First-principles data

Within EAM (force field), Ta4W3Al in Pmmm is found to have a bulk modulus of 192 GPa.
Within MACE-MPA-0 (machine-learned potential), orthorhombic Cs2CdSeS in Ima2, #46 is found to have a bulk modulus of 19 GPa.